First-principles data

r2SCAN ΔSCF on r2SCAN+rVV10 geometries gives a C atom (bonded to 2 H and 2 C) of intact adsorbed EtCOOH on bare Mo(110) slab (coverage 0.89 per nm²) (remark: its lab check passed, but had no case like this) a core-level C 1s binding energy (from the Fermi level, calibrated to one measured line) of 285.24 eV.

PBEsol ΔSCF on r2SCAN+rVV10 geometries predicts that a C atom (bonded to 2 H and 2 C; C-C 1.52 to 1.53 Å; one of 2 alike) of intact adsorbed HexSH on SiO$_2$ (amorphous, dried, strained and exposed Si, free OH: 1.4/nm²) (coverage 0.69 per nm²) (remark: its lab check passed, but had no case like this; one small patch, and a learned potential made the glass; the surface is metastable, as it has a lower form) has a core-level C 1s binding energy (from the vacuum level of the adsorbate-free surface, calibrated to one measured line) of 290.24 eV.

PBEsol ΔSCF on r2SCAN+rVV10 geometries gives a C atom (bonded to 2 H and 2 C; one of 2 alike) of intact adsorbed BuOH on bare Ru(0001) (coverage 0.99 per nm²) (remark: its lab check passed, but had no case like this) a core-level C 1s binding energy (from the Fermi level, calibrated to one measured line) of 284.52 eV.

r2SCAN ΔSCF on r2SCAN+rVV10 geometries gives a C atom (in CH3; bonded to 3 H, and to O of the surface) of reacted AlMe2(OiPr) (split into C4H10AlO (on Ir and O) and CH3 (on O)) on Ir(111)-(2×2) with 0.25 ML of O in fcc sites (coverage 0.98 per nm²) (remark: its lab check passed, but had no case like this; other products may be lower) a core-level C 1s binding energy (from the Fermi level, calibrated to one measured line) of 285.57 eV.